Calculated properties

| Crystal | Space group | Theory | Incompressibility [GPa] |
|---|---|---|---|
| InSnSe₃ | P3̄1m, #162 | rVV10 | 30 |
| PtPd4Ni4 | I4/mmm | PET-OMat-S (machine-learned potential) | 182 |